Computed values

| Compound | Symmetry | Case | Theory | Remark | Result |
|---|---|---|---|---|---|
| aqueous-phase scission of the silicon–oxygen bond in Si(OSiH3)(OH)F-OSiH3 (a molecular model for SiO2) by the H2PO4⁻ ion | - | 1 M etchant, 3 more waters treated explicitly, associative channel | r2SCAN-D4/SMD//B3LYP-D4 | this method missed its lab check; the change with temperature is unreliable | log10 of the reaction rate per bond in 1/s from the Eyring equation at 80 °C with 1 M etchant 6.8; log10 of the reaction rate per bond in 1/s from the Eyring equation at 160 °C with 1 M etchant 5.9 |
| silicon (111) surface with one CH3 bonded to every outermost atom | - | F atom (bonded to Si of the surface) of reacted ClF3 (split into ClF (with no bond to the surface), CH3F (with CH3 from the slab, with no bond to the surface) and F (on Si)), at a coverage of 0.87/nm² | r2SCAN ΔSCF on r2SCAN+rVV10 geometries | not checked against measurements; other products may be lower | core-level F 1s binding-energy shift relative to F bonded to Cl in gaseous ClF3, a mean over 3 such atoms -3.59 eV; initial-state contribution to the F 1s XPS shift relative to F bonded to Cl in the isolated ClF3 molecule, averaged over 3 such atoms -1.98 eV; final-state relaxation contribution to the F 1s core-level binding-energy shift vs. gaseous ClF3 (F bonded to Cl, mean over 3 such atoms) -1.61 eV |
| cubic yttrium(III) oxide | - | substitutional Sb on the Y site, most stable geometry for each charge state | HSE06 hybrid DFT | its two charges lie on unlike sites or axes; not checked against measurements | (0/-2) charge transition level above the VBM 4.50 eV; pressure derivative of the (0/-2) level position above the valence-band maximum 38 meV/GPa; pressure coefficient of the depth of the (0/-2) charge transition level below the conduction band edge -9 meV/GPa |
| O vacancy in amorphous In–Sn–O with a cation ratio In:Sn of 5:1 | - | EF at the CBM, referenced to ½O2 | DD-PBE0 | a learned potential made the glass; not checked against measurements; some of its traps are shallow in r2SCAN, and may ionise in a larger cell; at some sites another trap is over 1 eV lower | standard deviation of the formation energy over sites, charge state 0 0.79 eV |
| surface reaction CH3OH_ads → CH3O_ads + H_ads on Ru(0001) with 2.9 × 10¹⁴ cm⁻² of preadsorbed PF3 | - | cell cross-section 1.02 nm^2 | optB88-vdW//rev-vdW-DF2 | the same calculation in rev-vdW-DF2 missed its lab check on clean surfaces' barriers | forward activation barrier from the adsorbed reactant 0.97 eV; Ea of the reverse step, with the products adsorbed apart as the reference 1.45 eV; transition-state destabilization relative to the clean surface, both energies referenced to the gas (positive = less stable) -0.02 eV |
| gas-phase dissociative ionization e⁻ + AlMe2(iPr-amd) → AlMe2⁺ + iPr-amd + 2 e⁻ | - | iPr-amd: N,N'-diisopropylacetamidinato | r2SCAN-D4//ωB97X-D3(BJ) | not checked against measurements | Eth (thermochemical, 0 K) 11.25 eV |
| SnF4 (001) | - | reaction Sn(THF)* + 4 F* → Sn vacancy + SnF4(THF)(g) at a top Sn atom (originally bonded to 6 F), 1.65 nm^2 surface supercell | rev-vdW-DF2//r2SCAN+rVV10 | not checked against measurements | E_des of the etch product 3.78 eV |
| the reaction Si2H6* → 2 SiH3* on Si-terminated tetragonal WSi2(112) precovered with 12.9 O per nm² | - | 1.24 nm² cell | harmonic transition-state theory on RPBE//rev-vdW-DF2 | the surface itself rearranges; may include a further rebuilding of the surface; only an estimate, as no saddle converged | log10 of the reverse rate constant in s⁻¹ at 300 °C, per site at unit coverages -7.5; base-10 logarithm of the reaction probability per incident gas molecule at 300 °C, if not blocked by the layer -31.4 |
| initially bare GaN(10-10), after adsorbing 8.1 Cl per nm² | - | 0.99 nm² cell | RPBE//r2SCAN+rVV10 | a rebuilt layer, which a real surface needn't reach | ΔV_vac relative to the unmodified surface, referenced to the bulk-like potential in the slab interior 2.07 eV |
| O interstitial near the Si(111) interface with SiO2 | - | 2.9 Å from interface 1 on the a-SiO2 side, q = 0: 1 O + 1 Si neighbours, q = -2: 2 Si neighbours | HSE06 hybrid DFT | one site in one model; one charge is only metastable; includes a wider rearrangement of the stack; this method missed its lab check; includes rebonding | mass-weighted structural difference between the equilibrium geometries in charge states -1 and -2 17.3 amu^½ Å |
| Al(Me-amd)I2 adsorbed on Al/Cu-terminated θ-CuAl2(101) | - | Me-amd: N,N'-dimethylacetamidinate | optB88-vdW//rev-vdW-DF2 | the same calculation in rev-vdW-DF2 missed its lab check on binding energies | Gibbs adsorption energy within the harmonic approximation at 200 °C and 10 Pa -0.24 eV; Gibbs adsorption energy within the harmonic approximation at 300 °C and 10 Pa 0.08 eV; Gibbs adsorption energy within the harmonic approximation at 400 °C and 10 Pa 0.40 eV |
| amorphous In-Ga-Zn-O (In:Ga:Zn = 1:4:1) | - | O atom (bonded to 1 In, 1 Ga and 2 Zn; 3.93 Å from the defect) at interstitial H (charge -1; as H on metal; nearest metals Ga at 1.6 Å, Ga at 1.8 Å, Zn at 2.8 Å, Ga at 3.1 Å and In at 3.2 Å) | LAK on r2SCAN geometries | such values missed their lab check; a learned potential made the glass; usually not the lowest form at this charge | C_Q(¹⁷O) 3.16 MHz |
| equilibrium [CeF3(H2O)4](aq) + F⁻(aq) ⇌ [CeF4(H2O)3]⁻(aq) + H2O | - | - | r2SCAN-D4/SMD//B3LYP-D4 with 12 explicit outer waters | the same calculation in ωB97M-V/SMD missed its lab check; the method's mean absolute error on like measurements is 2.9 log units; Ce's f orbital was held fixed, which can move it by several kJ/mol | log10 of the stability constant at 25 °C -0.3 |
| amorphous ternary oxide containing gallium and zinc in a mole ratio of 1 to 2 | - | O atom (bonded to 2 Ga and 1 Zn; 3.13 Å from the defect) at interstitial H (charge -1; as H on metal; nearest metals Zn at 1.6 Å, Zn at 2.0 Å, Zn at 2.7 Å, Zn at 2.9 Å and Zn at 3.0 Å) | r2SCAN meta-GGA | such values missed their lab check; a learned potential made the glass; usually not the lowest form at this charge; includes a lasting rearrangement of the glass | C_Q(¹⁷O) 5.10 MHz; EFG asymmetry parameter η 0.59 |
| β-gallia | C2/m | substitutional Ni on the Ga site, charge state +1, on the octahedral gallium site | r2SCAN meta-GGA | - | minimum principal value of the onsite force-constant tensor Φii of the nickel atom 27.7 eV/Å²; middle eigenvalue of the on-site force-constant matrix of Ni 32.2 eV/Å²; on-site force constant of Ni along the stiffest direction 32.4 eV/Å² |
| P21/c HfO2 co-doped with 6.25% Sc on the cation sublattice and 3.12% H on the anion sublattice | - | zero stress, one Hf30Sc2O62H2 special quasirandom structure (SQS) | HSE06 on r2SCAN+rVV10 geometries | not checked against measurements | calculated band gap Eg (counting any defect levels) 5.80 eV |
| amorphous In-Ga-Zn-O (In:Ga:Zn = 1:2:1) | - | In atom (bonded to 6 O; 2.67 Å from the defect) at interstitial H (charge +1; as a hydroxyl; nearest metals Ga at 2.5 Å, In at 2.7 Å, In at 3.0 Å, Zn at 3.0 Å and Ga at 3.1 Å) | LAK on r2SCAN geometries | such values missed their lab check, which had only other elements; a learned potential made the glass | ¹¹⁵In C_Q 93 MHz |
| interstitial oxygen just below the Co/Si-terminated (110) surface of CoSi2 | - | weakest-bound of 8 O_ads per cell (9.9 nm⁻²) taken to its lowest-energy O_sub site ≤ 2.15 Å deep, the rest remaining O_ads | BEEF-vdW on rescaled rev-vdW-DF2 geometries | the same calculation in rev-vdW-DF2 missed its lab check on pure metals; metastable, as a structure with a displaced host atom lies lower | energy with respect to surface-adsorbed O 1.04 eV |
| second transition state in the aqueous cleavage of the Si-N bond of Si(NH2)2(OH)-NH2 (a cluster model of silicon nitride) by F⁻ with NH4⁺ | - | 3 further explicit waters, etchant at 1 mol/L, its parts already together, associative path; at this point: Si-N breaks | B3LYP-D4/C-PCM | - | r(Si–N_leaving) 3.021 Å; imaginary frequency magnitude 55 cm^-1 |
| hydroxylated (-111) surface of monoclinic ZrO2 with 4.5 bridging OH groups per nm² | - | Si atom (bonded to 3 O and C) of intact adsorbed (3-aminopropyl)triethoxysilane, at a coverage of 0.75/nm² | PBEsol ΔSCF on r2SCAN+rVV10 geometries | its lab check passed, but had no case like this; a bond of the surface opens | Si 2p3/2 binding energy (referenced to the vacuum level of the adsorbate-free surface, calibrated to one measured line) 106.95 eV |
| gas-phase protolysis Ti(N(CH3)2)4 + (CH3)2NNH2 → Ti(CH3N(CH3)NH)(N(CH3)2)3 + HN(CH3)2 | - | - | ωB97X-D3(BJ) | - | first reactant's reacting Ti–N bond length 1.90 Å; MBO of the reacting Ti–N bond in reactant 1 0.96; q_Hirshfeld(Ti) in the first reactant 0.51 e; internuclear distance of the reacting H–N bond in the second reactant 1.01 Å; Mayer's bond order for the reacting hydrogen-nitrogen bond in the second-listed reactant 0.99 |
| zirconium(IV) silicate | I41/amd | substitutional F on the O site, charge 0, spin 1/2, about Cs symmetry, nucleus: F with 1 Si at 1.65 Å and 1 Zr at 2.28 Å, part of the defect, 2.83 Å from the atom with the most spin | r2SCAN on HSE06 geometries | this charge is never the stable one; in a test radical the isotropic part was over 25% off the all-electron value | ¹⁹F isotropic hfc constant 583 MHz; anisotropic ¹⁹F hyperfine constant b (A∥ = a + 2b) 25.5 MHz |
| bare Au(111) | - | ordered monolayer of the thiol C11H22S (R-SH → RS* + ½ H2, R = undec-10-enyl), 5.49 molecules per nm², 2 per cell | r2SCAN+rVV10 on rev-vdW-DF2 geometries | not checked against measurements; without the metal adatoms that real thiolates bind; without the herringbone reconstruction | reaction energy per molecule relative to the uncoated surface and gas-phase molecules (negative = favorable) -1.34 eV |
| amorphous In-Ga-Zn oxide (In:Ga:Zn = 4:1:1) | - | In atom (bonded to 6 O; 3.87 Å from the defect) at an O vacancy holding one H (charge -1; as H on metal; the missing O was bonded to 4 In; nearest metals In at 1.9 Å, In at 1.9 Å, In at 2.2 Å, In at 2.7 Å and In at 3.9 Å) | r2SCAN meta-GGA | such values missed their lab check, which had only other elements; a learned potential made the glass; it may ionize in a larger cell; metals trap two of the electrons, and in HSE06 such forms are almost never as stable as charge +1 | ¹¹⁵In C_Q -191 MHz; EFG asymmetry parameter η 0.52 |
| carbon | Fd-3m | substitutional Al atom complexed with a substitutional Ge atom, charge +1, atom: Al with 9 C at 1.77 to 2.18 Å and 1 Ge at 2.25 Å, part of the defect | HSE06 ΔSCF on r2SCAN geometries | such values missed their lab check, which had only other elements; one k-point can split like atoms by about 0.3 eV | Al 2p binding energy minus that of aluminum substituting for carbon in charge state -1 5.20 eV |
| LiF(100) | - | ligand transfer F* + SiCl(CH3)3 → Cl* + SiF(CH3)3, which hands Cl to a top Li atom (originally bonded to 5 F), 1.18 nm² cell | r2SCAN+rVV10 | not checked against measurements | adsorption energy of the unreacted molecule (negative = exothermic) -0.36 eV; reaction energy from the separated reactants to the adsorbed products, before desorption 0.45 eV; ΔE (separated reactants → separated products, most stable surface structure found) -0.10 eV |
| clean In0.5Ga0.5As(110) | - | etch step *GaBr + HBr(g) → *GaBr-Br + H (on 1 As), where Br is shared with Ga (HBr splitting its H-Br bond; once the site has reacted with 1 HBr), supercell cross-section 1.46 nm² | rev-vdW-DF2//r2SCAN+rVV10 | not checked against measurements; a barrierless path may exist; a higher saddle may lie on the way; the alloy is an ordered stand-in; the molecule first splits at other atoms; the saddle covers only a later part of the step; the saddle covers only part of the step | reverse barrier 0.13 eV |
| amorphous ternary oxide containing gallium and zinc in a mole ratio of 2 to 1 | - | Ga atom (neighbours O at 1.85, 1.88, 1.89, 1.97 and 2.04 Å; nearest metal Zn at 2.85 Å; 3.62 Å from the defect) at an O vacancy (charge +1; the missing O was bonded to 2 Ga and 1 Zn; nearest metals Ga at 1.6 Å, Zn at 1.8 Å, Ga at 3.1 Å, Zn at 3.3 Å and Ga at 3.5 Å) | HSE06 on r2SCAN geometries | a learned potential made the glass; this form is never the stable one in HSE06 | s-orbital spin population in the atom's PAW sphere 0.002 electrons; p contribution to the atom's net spin in its projector augmented-wave (PAW) sphere 0.001 electrons; on-site d spin population (PAW sphere) 0.001 electrons |
| gas-phase dissociation Ti(CH2tBu)Cl3 → Ti(CH2tBu)Cl2 + Cl | - | - | PBE0-D3(BJ)//ωB97X-D3(BJ) | not checked against measurements | D_0 4.17 eV |
| Gd-substituted polar orthorhombic Hf0.25Zr0.75O2 with Gd on 6.25% of cation sites and 1.56% of the O sites vacant to compensate it | - | zero stress, one Zr23Hf7Gd2O63 special quasirandom structure (SQS) | r2SCAN+rVV10 | - | average effective coordination number of Gd 6.4; mean bond length at Gd sites 2.296 Å; average effective coordination number of Zr 6.7; mean bond length at Zr sites 2.145 Å; average effective coordination number of Hf 6.6; mean bond length at Hf sites 2.126 Å |
| nickel monosilicide | Pnma | P at an interstitial site, another low-energy site, P kicks out an Si and takes its site, P next to 5 Ni and 2 Si, one Si moved onto an Ni site, host Ni displaced off lattice sites, 0.29 Å from the nearest ideal Si site | r2SCAN meta-GGA | - | smallest ħω of the three localized P modes in a rigid host lattice 35 meV; energy quantum of the second-highest of the three localised phosphorus vibrations with the host held fixed 40 meV; highest vibrational mode energy ħω of P (host atoms fixed) 42 meV |
| gaseous Zr(CF3)(OMe)3 | - | name: trimethoxo(trifluoromethyl)zirconium | binary-encounter-Bethe (BEB) theory on G0W0 levels//ωB97X-D3(BJ) | not checked against measurements | peak electron-impact total ionization cross section (TICS) 23.9 Å²; electron energy at the ionization cross section maximum 90 eV |